Relaxed structures from a DFT study of these cases:
- P on Si's site with added H near the interface of Si2N2O on Si(001)
- P on Si's site near the interface of Si2N2O on Si(001)

They can include metastable forms and reference structures, such as a clean host or a free molecule. Learned potentials proposed many of the starting structures, and made any amorphous part.

A periodic cell (H9N50O25PSi160, charge +2), relaxed in r2SCAN:
245
Lattice="11.5491 0 0 0 11.5491 0 -0.0578 0.2343 28.0609" pbc="T T T"
O 7.343 7.48 0.104
N 11.369 0.222 0.174
N 3.549 3.262 0.346
Si 9.531 3.936 0.735
Si 6.569 11.475 0.692
Si 1.43 0.275 0.897
Si 5.131 3.679 0.937
Si 5.873 7.615 0.861
Si 1.376 7.693 0.888
Si 9.745 0.092 1.005
Si 10.493 7.793 0.99
Si 2.129 3.966 1.146
Si 1.926 9.745 2.023
Si 5.858 1.798 2.116
Si 9.64 5.874 2.1
Si 5.975 9.626 2.097
Si 9.575 2.065 2.25
Si 5.597 5.698 2.196
Si 9.786 9.66 2.257
Si 1.717 2.034 2.413
Si 1.946 5.933 2.366
Si 3.918 9.739 3.377
Si 3.849 1.903 3.492
Si 7.659 5.807 3.455
Si 7.671 1.982 3.593
Si 11.498 5.756 3.606
Si 7.808 9.602 3.565
Si 0.126 9.719 3.615
Si 11.403 2.025 3.744
Si 3.844 5.915 3.7
Si 3.862 3.868 4.874
Si 7.698 3.929 4.9
Si 0.013 7.747 4.926
Si 7.708 7.695 4.921
Si 3.889 7.884 4.918
Si 3.857 11.576 4.885
Si 7.73 11.568 4.907
Si -0.004 0.054 5.009
Si 11.506 3.929 5.053
Si 1.956 0.061 6.296
Si 1.959 3.887 6.272
Si 5.771 3.928 6.254
Si 9.569 3.924 6.339
Si 9.63 7.737 6.311
Si 1.952 7.777 6.278
Si 5.792 7.79 6.301
Si 5.787 11.597 6.254
Si 9.609 11.581 6.333
Si 1.95 1.99 7.647
Si 5.787 1.999 7.608
Si 1.969 5.818 7.612
Si 5.763 5.832 7.642
Si 9.606 1.984 7.665
Si 9.615 5.822 7.701
Si 1.928 9.691 7.66
Si 5.788 9.711 7.663
Si 9.605 9.672 7.696
Si 0.011 2.001 8.989
Si 3.872 2.019 8.991
Si 7.681 2 9.015
Si 0.046 5.792 8.986
Si 3.849 5.815 9.017
Si 7.673 5.824 9.038
Si 0.015 9.688 9.029
Si 3.858 9.704 9.024
Si 7.676 9.71 9.059
Si 0.034 7.713 10.323
Si 3.853 7.746 10.343
Si 0.015 0.106 10.36
Si 3.86 0.124 10.361
Si 7.674 0.115 10.406
Si 0.027 3.889 10.403
Si 3.841 3.901 10.415
Si 7.685 3.89 10.425
Si 7.684 7.756 10.369
Si 9.654 7.716 11.65
Si 1.949 0.16 11.729
Si 5.757 7.72 11.709
Si 1.938 7.757 11.699
Si 9.636 11.636 11.698
Si 5.734 0.128 11.781
Si 1.931 3.905 11.83
Si 5.741 3.895 11.806
Si 9.644 3.896 11.761
Si 9.684 9.657 12.939
Si 1.906 9.742 12.957
Si 5.729 9.675 12.978
Si 9.656 1.959 13.121
Si 5.79 5.822 13.135
Si 9.616 5.849 13.081
Si 1.93 5.877 13.13
Si 1.901 1.997 13.279
Si 5.736 2.027 13.277
Si 7.72 9.56 14.161
Si 3.789 9.731 14.299
Si 0.028 9.812 14.327
Si -0.026 5.964 14.438
Si 7.773 1.959 14.541
Si 7.722 5.765 14.498
Si 3.872 5.868 14.495
P 3.791 2.033 14.742
Si 11.478 1.976 14.661
Si 7.733 11.381 15.551
Si 7.663 7.782 15.684
Si 3.797 7.868 15.728
Si 0.015 7.98 15.714
Si -0.012 4.072 15.802
Si 3.821 11.478 15.877
Si 7.937 3.88 15.954
Si 11.456 11.495 15.992
Si 3.944 4.158 16.143
H 1.354 4.032 16.404
Si 5.905 10.781 16.823
Si 9.576 8.222 16.929
Si 5.73 8.299 16.955
Si 1.893 7.916 17.127
Si 5.992 3.66 17.217
Si 9.368 11.13 17.198
Si 1.873 11.186 17.296
Si 9.85 4.386 17.404
O 9.213 1.034 18.002
N 1.941 9.524 18.012
N 1.73 6.395 18.097
N 9.098 9.589 18.069
Si 2.813 4.992 18.217
N 5.974 2.224 18.328
O 5.486 7.429 18.345
H 10.157 3.333 18.402
Si 9.772 6.581 18.491
N 6.255 4.735 18.607
Si 6.129 0.503 18.711
N 2.098 0.73 18.651
O 2.124 3.555 18.712
N 8.264 7.132 19.139
Si 5.497 6.112 19.296
Si 8.784 1.513 19.484
N 3.881 5.557 19.542
Si 8.307 8.839 19.493
N 4.86 11.076 19.499
Si 1.954 2.21 19.613
Si 6.51 3.332 19.553
Si 1.079 6.631 19.719
N 10.996 7.089 19.672
Si 1.623 9.471 19.71
Si 3.34 0.176 19.781
N 7.451 0.499 19.876
N 8.13 3.054 19.979
H 7.952 6.656 19.982
O 6.833 9.367 19.961
O 0.046 9.711 20.028
O 10.068 1.232 20.437
N 2.035 7.954 20.377
N 3.398 1.705 20.48
N 1.38 5.327 20.715
Si 10.832 8.454 20.744
Si 5.496 9.966 20.707
N 2.523 10.55 20.691
O 6.131 6.435 20.799
N 0.8 2.551 20.928
O 5.632 3.284 20.922
N 9.218 8.834 20.96
Si 3.085 5.455 21.053
N 4.699 8.595 21.426
Si 4.221 2.737 21.49
Si 7.436 0.359 21.586
Si 10.823 2.124 21.569
Si 8.376 3.3 21.687
O 9.991 3.533 21.764
N 3.101 3.925 21.76
Si 1.351 3.97 21.756
Si 3.049 8.117 21.797
N 5.926 11.178 21.922
Si 5.862 7.436 22.093
H 7.657 4.474 22.159
O 11.498 8.226 22.208
N 3.141 6.524 22.386
Si 2.338 10.705 22.361
N 8.616 10.996 22.375
N 7.951 1.8 22.498
Si 8.643 9.305 22.495
N 7.139 8.456 22.732
O 1.006 11.45 22.818
N 2.515 9.171 23.026
O 3.51 11.583 23.007
N 4.878 2.098 23.085
Si 5.062 0.262 23.198
N 10.691 1.462 23.193
H 5.797 2.539 23.229
Si 9.079 0.753 23.414
N 0.785 4.308 23.353
N 5.391 6.37 23.454
H 6.829 8.63 23.69
Si 11.06 8.086 23.764
Si 0.743 1.118 23.871
N 2.088 2.21 23.923
Si 3.777 5.967 23.92
O 7.932 6.077 23.874
N 10.491 6.512 23.939
N 9.7 9.149 23.924
Si 3.704 2.603 24.337
Si 11.259 5.088 24.327
N 3.459 4.322 24.428
Si 6.516 5.978 24.625
Si 1.802 3.826 24.734
Si 2.136 9.316 24.69
H 6.527 11.02 24.735
N 5.629 11.499 24.736
Si 9.185 5.955 24.841
N 0.816 8.168 24.889
H 1.645 10.641 24.904
N 8.509 11.6 24.94
N 9.851 4.359 25.002
O 6.545 4.478 25.24
N 3.213 6.827 25.312
Si 9.206 10.059 25.302
O 0.556 0.723 25.43
N 0.825 5.351 25.706
Si 1.53 6.908 25.819
O 6.427 7.141 25.766
O 3.349 9.327 25.82
N 4.125 1.989 25.897
Si 5.485 0.992 26.088
O 8.064 9.217 26.116
N 6.895 1.998 26.193
O 8.906 6.704 26.252
O 10.42 10.509 26.287
Si 8.292 1.021 26.424
N 9.825 1.766 26.351
N 1.663 3.156 26.362
Si 9.776 3.464 26.452
Si 11.002 0.49 26.558
Si 6.902 3.666 26.628
Si 7.687 7.727 26.612
Si 3.533 7.927 26.637
Si 2.968 2.359 27.152
Si 0.849 4.357 27.27
N 8.397 3.924 27.38
N 1.986 7.524 27.371
O 5.497 11.657 27.449
O 5.795 4.269 27.594
H 10.025 8.172 27.641
N 10.81 4.053 27.675
O 4.694 7.985 27.723
O 2.466 0.931 27.785
N 8.175 0.294 28.029

A periodic cell (H9N50O25PSi160, charge +1, net moment 1 μB), relaxed in r2SCAN:
245
Lattice="11.5491 0 0 0 11.5491 0 -0.0578 0.2343 28.0609" pbc="T T T"
O 7.338 7.489 0.104
N 11.364 0.231 0.173
N 3.543 3.261 0.349
Si 9.526 3.939 0.741
Si 6.563 11.478 0.687
Si 1.427 0.277 0.891
Si 5.126 3.679 0.937
Si 5.871 7.618 0.868
Si 1.37 7.698 0.904
Si 9.739 0.093 1.004
Si 10.492 7.788 0.995
Si 2.125 3.965 1.151
Si 1.925 9.748 2.024
Si 5.856 1.793 2.112
Si 9.641 5.867 2.105
Si 5.975 9.626 2.097
Si 9.573 2.06 2.25
Si 5.597 5.692 2.194
Si 9.784 9.656 2.252
Si 1.718 2.027 2.413
Si 1.953 5.928 2.367
Si 3.919 9.726 3.378
Si 3.851 1.885 3.493
Si 7.658 5.786 3.451
Si 7.67 1.964 3.591
Si 11.505 5.731 3.597
Si 7.809 9.587 3.563
Si 0.125 9.704 3.611
Si 11.404 2.003 3.742
Si 3.849 5.896 3.701
Si 3.869 3.847 4.875
Si 7.701 3.908 4.898
Si 0.023 7.719 4.908
Si 7.712 7.671 4.91
Si 3.897 7.864 4.915
Si 7.734 11.548 4.906
Si 3.862 11.558 4.888
Si 11.514 3.907 5.048
Si 0 11.581 5.009
Si 1.964 3.856 6.27
Si 5.778 3.898 6.255
Si 9.576 3.892 6.33
Si 1.957 7.743 6.267
Si 9.644 7.691 6.283
Si 5.801 7.758 6.295
Si 9.614 11.547 6.33
Si 1.96 11.579 6.297
Si 5.795 11.567 6.257
Si 1.959 1.958 7.647
Si 5.8 1.968 7.609
Si 1.978 5.786 7.609
Si 5.775 5.802 7.642
Si 9.619 1.954 7.657
Si 9.628 5.788 7.69
Si 1.933 9.649 7.65
Si 9.621 9.612 7.662
Si 5.801 9.671 7.658
Si 0.019 1.962 8.986
Si 3.883 1.976 8.988
Si 7.701 1.959 9.009
Si 0.055 5.749 8.983
Si 3.859 5.774 9.012
Si 7.693 5.779 9.033
Si 0.014 9.635 9.01
Si 3.865 9.65 9.01
Si 7.71 9.634 9.028
Si 0.034 7.668 10.32
Si 3.856 7.699 10.345
Si 0.021 11.597 10.333
Si 3.876 11.612 10.336
Si 7.731 11.583 10.346
Si 0.049 3.849 10.407
Si 3.86 3.861 10.41
Si 7.708 3.851 10.425
Si 7.689 7.699 10.376
Si 1.947 0.099 11.687
Si 5.756 7.635 11.719
Si 1.935 7.703 11.699
Si 9.661 7.672 11.662
Si 5.806 11.558 11.678
Si 9.658 11.603 11.693
Si 1.957 3.846 11.832
Si 5.766 3.817 11.795
Si 9.669 3.86 11.77
Si 9.691 9.625 12.938
Si 1.912 9.697 12.943
Si 5.736 9.607 12.959
Si 5.801 1.857 13.136
Si 9.711 1.929 13.138
Si 1.936 5.825 13.136
Si 9.63 5.807 13.108
Si 2.006 1.904 13.237
Si 5.768 5.736 13.159
Si 7.723 9.524 14.158
Si 3.794 9.665 14.289
Si 0.037 9.799 14.322
P 3.961 1.868 14.502
Si 7.783 1.919 14.503
Si 7.711 5.727 14.503
Si 3.844 5.822 14.534
Si -0.001 5.933 14.478
Si 0.025 1.968 14.66
Si 7.738 11.355 15.54
Si 3.784 7.838 15.722
Si 7.655 7.752 15.686
Si 0.015 7.98 15.726
Si 11.487 4.051 15.832
Si 3.848 11.459 15.77
Si 7.819 3.838 15.954
Si 11.475 11.494 15.988
H 2.581 3.338 16.251
Si 3.736 4.274 16.311
Si 5.893 10.776 16.802
Si 9.567 8.216 16.931
Si 5.718 8.294 16.946
Si 1.888 7.968 17.149
Si 5.833 3.65 17.231
Si 9.372 11.127 17.185
Si 1.912 11.234 17.266
Si 9.768 4.372 17.392
O 9.203 1.03 17.993
N 1.956 9.579 18.024
N 9.086 9.59 18.067
N 1.697 6.497 18.165
Si 2.827 5.15 18.288
N 5.92 2.227 18.351
H 10.092 3.338 18.404
O 5.486 7.455 18.359
Si 9.752 6.586 18.505
N 2.12 0.798 18.623
N 6.189 4.745 18.613
Si 6.107 0.508 18.698
O 2.144 3.669 18.764
N 8.244 7.147 19.149
Si 5.491 6.148 19.322
Si 8.769 1.526 19.467
Si 6.483 3.348 19.546
Si 8.285 8.856 19.489
N 4.837 11.097 19.502
Si 1.968 2.283 19.59
N 3.868 5.674 19.635
N 10.954 7.111 19.712
Si 1.607 9.522 19.716
Si 3.327 0.228 19.776
Si 1.045 6.692 19.77
N 7.439 0.51 19.867
N 8.104 3.066 19.967
H 7.939 6.679 19.998
O 6.812 9.386 19.968
O 0.021 9.745 20.016
O 10.053 1.26 20.429
N 2.001 8.017 20.425
N 3.391 1.754 20.484
Si 10.804 8.496 20.748
Si 5.476 9.991 20.705
N 2.493 10.616 20.695
N 1.358 5.39 20.767
O 6.155 6.476 20.818
N 0.793 2.59 20.919
O 5.627 3.324 20.937
N 9.19 8.869 20.965
Si 3.061 5.515 21.112
N 4.681 8.623 21.442
Si 4.21 2.785 21.493
Si 7.423 0.384 21.575
Si 10.813 2.158 21.552
Si 8.359 3.323 21.669
O 9.974 3.562 21.749
Si 1.335 4.002 21.76
N 3.087 3.967 21.784
Si 3.029 8.162 21.828
N 5.913 11.206 21.919
H 7.648 4.5 22.145
Si 5.853 7.47 22.103
O 11.476 8.286 22.217
N 3.102 6.578 22.446
Si 2.327 10.755 22.365
N 8.601 11.026 22.379
N 7.936 1.828 22.492
Si 8.624 9.336 22.5
N 7.121 8.492 22.753
O 0.989 11.479 22.838
N 2.51 9.229 23.049
O 3.499 11.634 23.011
N 4.872 2.135 23.088
Si 5.053 0.299 23.191
N 10.677 1.5 23.185
H 5.79 2.577 23.229
Si 9.066 0.786 23.406
N 0.771 4.325 23.367
N 5.378 6.391 23.461
H 6.803 8.68 23.705
Si 11.05 8.12 23.77
Si 0.725 1.158 23.87
N 2.081 2.237 23.93
Si 3.767 6 23.947
O 7.926 6.101 23.87
N 10.489 6.54 23.942
N 9.682 9.173 23.932
Si 3.697 2.63 24.338
Si 11.254 5.116 24.337
N 3.451 4.349 24.447
Si 6.511 6.001 24.623
Si 1.794 3.848 24.739
Si 2.122 9.359 24.708
H 6.531 11.065 24.717
N 5.623 11.526 24.728
Si 9.178 5.983 24.837
N 0.81 8.197 24.896
H 1.624 10.678 24.944
N 8.5 11.629 24.939
N 9.842 4.388 25.008
O 6.546 4.503 25.243
N 3.209 6.851 25.34
Si 9.192 10.086 25.304
O 0.536 0.764 25.429
N 0.816 5.38 25.719
Si 1.522 6.937 25.83
O 6.421 7.165 25.764
O 3.336 9.355 25.84
N 4.117 2.006 25.897
Si 5.476 1.009 26.085
O 8.054 9.246 26.128
N 6.885 2.017 26.199
O 8.899 6.733 26.247
O 10.409 10.535 26.285
Si 8.282 1.041 26.427
N 9.813 1.791 26.36
N 1.654 3.177 26.366
Si 9.766 3.489 26.453
Si 10.99 0.515 26.559
Si 6.895 3.685 26.63
Si 7.679 7.751 26.612
Si 3.52 7.954 26.654
Si 2.957 2.369 27.149
Si 0.843 4.376 27.277
N 8.389 3.945 27.385
N 1.973 7.551 27.383
O 5.491 11.666 27.442
O 5.781 4.28 27.591
H 10.037 8.162 27.641
N 10.803 4.069 27.678
O 4.687 8.001 27.736
O 2.455 0.937 27.773
N 8.168 0.302 28.026

A periodic cell (H9N50O25PSi160), relaxed in r2SCAN:
245
Lattice="11.5491 0 0 0 11.5491 0 -0.0578 0.2343 28.0609" pbc="T T T"
O 7.337 7.487 0.104
N 11.363 0.229 0.17
N 3.542 3.26 0.345
Si 9.527 3.936 0.742
Si 6.56 11.476 0.684
Si 1.426 0.277 0.889
Si 5.125 3.677 0.936
Si 5.869 7.616 0.866
Si 1.371 7.697 0.901
Si 9.738 0.09 1.002
Si 10.492 7.785 0.995
Si 2.125 3.964 1.148
Si 1.923 9.747 2.023
Si 5.853 1.79 2.111
Si 9.639 5.864 2.104
Si 5.971 9.625 2.095
Si 9.572 2.057 2.25
Si 5.594 5.689 2.192
Si 9.781 9.654 2.251
Si 1.716 2.026 2.411
Si 1.951 5.925 2.365
Si 3.916 9.724 3.378
Si 3.847 1.884 3.492
Si 7.655 5.783 3.45
Si 7.667 1.961 3.591
Si 11.504 5.727 3.597
Si 7.805 9.585 3.561
Si 0.122 9.702 3.61
Si 11.402 2 3.742
Si 3.845 5.894 3.701
Si 3.864 3.845 4.876
Si 7.697 3.905 4.898
Si 0.02 7.716 4.907
Si 7.707 7.669 4.908
Si 3.892 7.861 4.915
Si 7.729 11.544 4.905
Si 3.856 11.556 4.887
Si 11.51 3.904 5.049
Si -0.005 11.578 5.01
Si 1.959 3.853 6.273
Si 5.774 3.895 6.256
Si 9.572 3.889 6.331
Si 1.952 7.74 6.268
Si 9.64 7.686 6.28
Si 5.796 7.755 6.295
Si 9.608 11.543 6.331
Si 1.955 11.576 6.298
Si 5.789 11.564 6.256
Si 1.953 1.955 7.65
Si 5.794 1.964 7.61
Si 1.972 5.784 7.612
Si 5.77 5.799 7.644
Si 9.613 1.949 7.658
Si 9.623 5.785 7.691
Si 1.926 9.645 7.652
Si 9.614 9.604 7.66
Si 5.793 9.668 7.657
Si 0.011 1.959 8.99
Si 3.878 1.973 8.99
Si 7.694 1.954 9.011
Si 0.048 5.744 8.986
Si 3.854 5.771 9.015
Si 7.688 5.775 9.035
Si 0.005 9.63 9.009
Si 3.859 9.645 9.012
Si 7.701 9.627 9.025
Si 0.024 7.666 10.321
Si 0.011 11.59 10.334
Si 3.868 11.608 10.338
Si 7.734 11.573 10.343
Si 0.039 3.845 10.412
Si 7.705 3.847 10.427
Si 3.85 3.857 10.412
Si 3.846 7.695 10.351
Si 7.678 7.696 10.38
Si 1.938 0.098 11.688
Si 5.744 7.62 11.73
Si 1.924 7.692 11.705
Si 9.651 7.668 11.662
Si 5.807 11.547 11.669
Si 9.654 11.612 11.703
Si 1.948 3.843 11.835
Si 5.761 3.812 11.793
Si 9.659 3.86 11.779
Si 9.69 9.625 12.935
Si 1.903 9.693 12.941
Si 5.732 9.6 12.96
Si 5.809 1.845 13.123
Si 1.886 5.818 13.147
Si 9.628 5.812 13.113
Si 1.978 1.899 13.239
Si 9.733 1.933 13.158
Si 5.743 5.718 13.178
Si 7.721 9.524 14.158
Si 3.786 9.645 14.29
Si 0.033 9.802 14.329
P 3.958 1.842 14.455
Si 7.788 1.933 14.501
Si 7.705 5.718 14.499
Si 3.798 5.77 14.542
Si 11.51 5.863 14.517
Si 0.028 2.069 14.703
Si 7.74 11.363 15.532
Si 7.658 7.748 15.682
Si 3.776 7.807 15.721
Si 0.011 7.96 15.701
Si 3.845 11.456 15.758
Si 7.883 3.848 15.968
Si 0.279 4.098 16.006
Si 11.477 11.529 15.963
Si 3.756 4.235 16.347
H 2.91 3.038 16.46
Si 5.893 10.778 16.791
Si 9.576 8.219 16.923
Si 5.715 8.288 16.937
Si 1.876 7.965 17.141
Si 5.89 3.682 17.21
Si 9.383 11.132 17.174
Si 9.882 4.378 17.317
Si 1.9 11.238 17.256
O 9.212 1.032 17.991
N 1.95 9.581 18.019
N 9.09 9.597 18.061
N 1.702 6.512 18.176
N 5.942 2.238 18.341
Si 2.797 5.136 18.27
H 10.06 3.373 18.401
O 5.484 7.46 18.36
Si 9.759 6.573 18.48
N 2.117 0.795 18.626
N 6.214 4.759 18.622
Si 6.115 0.52 18.683
O 2.142 3.673 18.816
N 8.253 7.148 19.136
Si 5.485 6.147 19.315
Si 8.775 1.536 19.458
Si 6.491 3.356 19.54
Si 8.29 8.853 19.475
N 4.844 11.105 19.495
Si 1.963 2.275 19.597
N 3.862 5.669 19.622
N 10.956 7.12 19.704
Si 1.608 9.525 19.71
Si 3.332 0.228 19.768
Si 1.044 6.699 19.768
N 7.446 0.513 19.861
N 8.108 3.066 19.976
H 7.94 6.673 19.977
O 6.817 9.385 19.966
O 0.026 9.756 20.027
O 10.051 1.263 20.436
N 2.001 8.024 20.429
N 3.387 1.746 20.493
Si 10.805 8.498 20.738
Si 5.48 9.995 20.692
N 2.503 10.614 20.693
N 1.352 5.401 20.778
O 6.146 6.478 20.817
N 0.792 2.587 20.933
O 5.627 3.324 20.931
N 9.191 8.871 20.959
Si 3.062 5.516 21.1
N 4.684 8.632 21.442
Si 4.21 2.789 21.482
Si 7.427 0.386 21.565
Si 10.811 2.16 21.556
Si 8.358 3.323 21.67
O 9.973 3.563 21.766
Si 1.336 4.007 21.756
N 3.088 3.971 21.785
Si 3.031 8.165 21.821
N 5.916 11.209 21.913
Si 5.852 7.474 22.095
H 7.644 4.496 22.153
O 11.472 8.284 22.214
N 3.109 6.58 22.439
Si 2.333 10.756 22.359
N 8.6 11.026 22.379
N 7.934 1.826 22.496
Si 8.624 9.335 22.491
N 7.123 8.49 22.751
O 0.995 11.478 22.837
N 2.51 9.23 23.047
O 3.502 11.63 23.02
N 4.874 2.138 23.082
Si 5.058 0.302 23.183
N 10.676 1.495 23.189
H 5.792 2.579 23.22
Si 9.063 0.785 23.404
N 0.774 4.326 23.37
N 5.38 6.394 23.461
H 6.802 8.684 23.7
Si 11.049 8.12 23.764
Si 0.726 1.157 23.867
N 2.083 2.235 23.932
Si 3.767 6 23.939
O 7.928 6.102 23.872
N 10.491 6.54 23.945
N 9.681 9.172 23.93
Si 3.7 2.63 24.331
Si 11.257 5.115 24.339
N 3.453 4.349 24.449
Si 6.511 6.002 24.62
Si 1.797 3.843 24.735
Si 2.122 9.359 24.703
H 6.549 11.089 24.704
N 5.632 11.531 24.721
Si 9.18 5.982 24.838
N 0.81 8.197 24.893
H 1.62 10.675 24.948
N 8.499 11.626 24.94
N 9.844 4.388 25.01
O 6.547 4.504 25.244
N 3.208 6.85 25.337
Si 9.192 10.083 25.3
O 0.538 0.764 25.429
N 0.812 5.383 25.725
Si 1.521 6.938 25.827
O 6.422 7.163 25.767
O 3.337 9.355 25.837
N 4.118 2.005 25.893
Si 5.478 1.009 26.079
O 8.058 9.244 26.131
N 6.887 2.017 26.199
O 8.9 6.729 26.25
O 10.41 10.533 26.283
Si 8.282 1.039 26.425
N 9.813 1.789 26.36
N 1.654 3.177 26.364
Si 9.767 3.487 26.453
Si 10.991 0.513 26.556
Si 6.896 3.685 26.628
Si 7.68 7.749 26.612
Si 3.52 7.953 26.649
Si 2.958 2.368 27.144
Si 0.843 4.376 27.275
N 8.389 3.943 27.385
N 1.973 7.551 27.381
O 5.492 11.665 27.436
O 5.782 4.278 27.591
H 10.037 8.158 27.641
N 10.804 4.065 27.679
O 4.687 7.999 27.732
O 2.455 0.936 27.771
N 8.167 0.299 28.024

A periodic cell (H9N50O25PSi160), relaxed in r2SCAN:
245
Lattice="11.5491 0 0 0 11.5491 0 -0.0578 0.2343 28.0609" pbc="T T T"
O 7.332 7.478 0.102
N 11.371 0.222 0.17
N 3.553 3.263 0.337
Si 9.533 3.936 0.746
Si 6.565 11.48 0.695
Si 1.435 0.276 0.893
Si 5.133 3.681 0.942
Si 5.865 7.615 0.865
Si 1.378 7.695 0.891
Si 9.746 0.095 1.008
Si 10.497 7.794 0.992
Si 2.135 3.967 1.144
Si 1.936 9.751 2.015
Si 5.863 1.802 2.121
Si 9.648 5.875 2.105
Si 5.977 9.629 2.098
Si 5.6 5.699 2.203
Si 9.581 2.066 2.256
Si 9.792 9.663 2.257
Si 1.724 2.035 2.411
Si 1.958 5.933 2.362
Si 3.923 9.746 3.379
Si 3.854 1.91 3.499
Si 7.667 5.812 3.461
Si 7.678 1.987 3.601
Si 11.514 5.756 3.601
Si 7.814 9.608 3.567
Si 0.14 9.728 3.606
Si 11.415 2.03 3.746
Si 3.849 5.919 3.706
Si 3.871 3.875 4.883
Si 7.71 3.935 4.91
Si 7.726 7.703 4.925
Si 0.042 7.753 4.909
Si 3.901 7.891 4.92
Si 3.866 11.583 4.891
Si 7.741 11.573 4.915
Si 0.011 0.058 5.009
Si 11.522 3.935 5.054
Si 1.967 0.068 6.306
Si 5.797 0.056 6.262
Si 1.969 3.893 6.284
Si 5.781 3.934 6.263
Si 9.59 3.933 6.343
Si 9.673 7.745 6.288
Si 1.966 7.785 6.284
Si 5.804 7.799 6.3
Si 9.628 11.585 6.335
Si 5.8 2.005 7.62
Si 1.988 5.828 7.624
Si 5.777 5.847 7.643
Si 1.969 1.997 7.662
Si 9.63 1.991 7.668
Si 9.651 5.846 7.687
Si 1.947 9.697 7.671
Si 5.801 9.715 7.666
Si 9.643 9.665 7.685
Si 0.031 2.009 9.007
Si 3.886 2.026 9.012
Si 7.708 2.008 9.01
Si 0.068 5.799 9.003
Si 3.867 5.817 9.03
Si 7.71 5.851 9.007
Si 0.04 9.707 9.049
Si 3.874 9.722 9.039
Si 7.714 9.701 9.026
Si 0.045 7.727 10.339
Si 3.862 7.756 10.348
Si 0.062 0.125 10.399
Si 3.908 0.132 10.389
Si 7.709 0.088 10.359
Si 0.062 3.895 10.43
Si 3.89 3.91 10.439
Si 7.713 3.933 10.379
Si 7.682 7.766 10.361
Si 9.648 7.727 11.65
Si 9.647 0.101 11.686
Si 9.648 3.898 11.745
Si 5.757 7.728 11.725
Si 1.951 7.776 11.719
Si 2.004 0.214 11.785
Si 5.823 0.195 11.753
Si 5.824 3.837 11.78
Si 1.974 3.897 11.861
Si 5.725 9.726 12.943
Si 9.671 9.673 12.937
Si 1.913 9.77 12.972
Si 9.609 1.967 13.12
Si 5.771 5.785 13.102
Si 1.931 5.884 13.14
Si 9.596 5.851 13.069
Si 5.595 2.021 13.245
Si 1.886 2.039 13.388
Si 7.698 9.579 14.157
Si 0.015 9.828 14.325
Si 3.801 9.795 14.313
Si 7.673 1.966 14.407
Si 11.5 5.968 14.425
Si 3.867 5.837 14.512
Si 7.688 5.764 14.48
Si 11.408 1.989 14.634
P 2.903 2.068 15.484
Si 7.698 11.428 15.518
Si 7.637 7.786 15.664
Si 3.779 7.881 15.706
Si -0.004 7.984 15.701
Si 11.453 4.082 15.793
Si 7.854 3.845 15.896
Si 3.766 11.52 15.938
Si 11.429 11.517 15.981
Si 3.842 4.107 16.172
H 1.211 4.114 16.496
Si 5.881 10.789 16.8
Si 9.551 8.23 16.912
Si 5.705 8.304 16.943
Si 1.867 7.914 17.124
Si 5.919 3.646 17.188
Si 9.335 11.141 17.162
Si 1.847 11.161 17.294
Si 9.744 4.395 17.36
O 9.192 1.033 18.002
N 1.881 9.496 18.036
N 1.703 6.401 18.109
N 9.07 9.6 18.059
Si 2.783 4.992 18.199
N 5.942 2.215 18.328
O 5.463 7.43 18.342
H 10.083 3.357 18.366
Si 9.733 6.583 18.468
N 6.222 4.728 18.592
Si 6.103 0.494 18.693
N 2.049 0.704 18.679
O 2.097 3.558 18.743
N 8.235 7.145 19.133
Si 5.468 6.106 19.279
Si 8.755 1.511 19.474
Si 6.481 3.33 19.531
N 3.851 5.56 19.543
Si 8.283 8.849 19.475
N 4.833 11.074 19.502
Si 1.922 2.195 19.606
Si 1.047 6.629 19.716
N 10.963 7.087 19.669
Si 1.591 9.461 19.721
Si 3.308 0.165 19.78
N 7.425 0.495 19.876
N 8.098 3.049 19.98
H 7.922 6.668 19.973
O 6.811 9.366 19.972
O 0.022 9.72 20.069
O 10.032 1.234 20.445
N 2 7.946 20.398
N 3.363 1.692 20.492
N 1.348 5.333 20.729
Si 10.802 8.445 20.742
Si 5.468 9.965 20.698
N 2.514 10.53 20.705
O 6.104 6.429 20.793
N 0.772 2.547 20.938
O 5.608 3.281 20.913
Si 3.058 5.455 21.046
N 9.19 8.835 20.956
N 4.676 8.593 21.431
Si 4.194 2.737 21.472
Si 7.41 0.354 21.578
Si 10.793 2.127 21.567
Si 8.342 3.294 21.68
Si 1.329 3.968 21.75
O 9.957 3.532 21.776
N 3.078 3.924 21.762
Si 3.025 8.113 21.797
N 5.903 11.171 21.924
Si 5.841 7.432 22.079
H 7.622 4.463 22.163
O 11.466 8.209 22.212
N 3.123 6.52 22.39
Si 2.325 10.697 22.367
N 8.586 10.993 22.383
N 7.922 1.795 22.502
Si 8.619 9.301 22.489
N 7.118 8.447 22.733
O 0.992 11.444 22.825
N 2.493 9.163 23.036
O 3.492 11.567 23.041
N 4.857 2.095 23.073
Si 5.045 0.261 23.195
N 10.669 1.458 23.194
H 5.778 2.533 23.208
Si 9.055 0.752 23.409
N 0.768 4.302 23.359
N 5.378 6.364 23.452
H 6.797 8.63 23.685
Si 11.041 8.082 23.766
Si 0.724 1.119 23.864
N 2.074 2.206 23.925
Si 3.763 5.963 23.913
O 7.923 6.075 23.875
N 9.681 9.146 23.925
N 10.478 6.508 23.953
Si 3.692 2.6 24.326
Si 11.248 5.084 24.334
N 3.447 4.319 24.429
Si 6.504 5.98 24.62
Si 1.791 3.82 24.731
Si 2.118 9.311 24.694
H 6.551 11.069 24.714
N 5.633 11.511 24.731
Si 9.172 5.948 24.847
N 0.797 8.164 24.896
H 1.62 10.632 24.92
N 8.497 11.602 24.945
N 9.839 4.355 25.011
O 6.541 4.485 25.247
N 3.203 6.823 25.31
Si 9.194 10.059 25.301
O 0.544 0.726 25.426
N 0.813 5.35 25.711
Si 1.52 6.906 25.82
O 6.416 7.148 25.759
O 3.337 9.324 25.821
N 4.121 1.991 25.889
Si 5.482 0.998 26.083
O 8.058 9.218 26.124
N 6.893 2.004 26.196
O 8.89 6.699 26.256
O 10.411 10.51 26.284
Si 8.286 1.022 26.429
N 9.819 1.766 26.355
N 1.657 3.155 26.362
Si 9.771 3.462 26.46
Si 10.996 0.49 26.558
Si 6.9 3.671 26.633
Si 7.675 7.727 26.611
Si 3.524 7.923 26.635
Si 2.967 2.362 27.146
Si 0.847 4.356 27.273
N 8.395 3.923 27.389
N 1.979 7.522 27.37
O 5.495 11.666 27.447
O 5.795 4.278 27.598
H 10.031 8.168 27.641
N 10.809 4.05 27.679
O 4.687 7.982 27.722
O 2.467 0.932 27.777
N 8.172 0.297 28.031
